DFT results

formula; symmetry; expt.; functional; remark; energy of formation [eV per atom]
HfO2; Pca21; HfO2 (phase not stated): formation enthalpy -1114 kJ/mol (298 K); PBEsol; doubtful: it includes the strain energy of another functional's geometry; -3.7